{"compound": "amorphous InGaZnO4", "system": "O atom (bonded to 3 In and 1 Zn at 2.05 to 2.21 Å), defect-free, quenched sample 5", "method": "HSE06 on r²SCAN geometries", "remark": "such values missed their lab check; a learned potential made the glass", "quadrupole coupling C_Q of ¹⁷O [MHz]": 1.95}